Y₄SeS₅ in Cm
functional: r2SCAN+D3(BJ)
remark: doubtful: it includes the strain energy of another functional's geometry
energy of mixing from Y2Se3 and Y2S3 in the C2/m structure: -1.798 meV/atom

Y₂Se₂S in P-1
functional: WC
remark: doubtful: it includes the strain energy of another functional's geometry
energy of mixing from Y2Se3 and Y2S3 in the C2/m structure: -1.855 meV/atom

Y₂SeS₂ in C2/m
functional: r2SCAN+D3(BJ)
remark: doubtful: it includes the strain energy of another functional's geometry
energy of mixing from Y2Se3 and Y2S3 in the C2/m structure: -2.524 meV/atom